Calculated properties

crystal, space group, system, method, remark, surface energy [J/m2]
Nb5Ga13, No. 65, (151)-oriented surface, r²SCAN, -, 1.63
Gd2NiPtO6, No. 14, (10-1)-oriented surface, r²SCAN, -, 1.71
SnGe2Si, No. 122, (112)-oriented surface, r²SCAN, may be polar, 1.07
PtZnSb, No. 216, (111)-oriented surface, r²SCAN, -, 0.76